Q: What does r2SCAN give for ordered TaTe0.25Se1.75 (P3m1) (remark: doubtful: it includes the strain energy of another functional's geometry)?
A: The energy of mixing ΔE_mix (reference states: TaSe2 and TaTe2, both in space group P-3m1) is 6.018 meV/atom.